Simulation summary

With r2SCAN, we obtain for a suspended (110)-oriented film, 0.7 nm in thickness, of elemental tantalum (Im-3m) (slab of 3 atomic layers, ordered N adlayer (6.5 atoms/nm²) on the top surface, 300 K, transport along [001]) (remark: not checked against measurements) a ballistic conductance per unit width of 9.97 G₀/nm, a ballistic conductance per unit cross-sectional area of 1.10 ×10¹⁵ S/m², a ballistic conductance per unit area relative to bulk of 0.625, a σ/σ_bulk (same constant τ) of 0.466 and a ballistic conductance ratio G/G_clean (same crystallographic direction) of 0.602.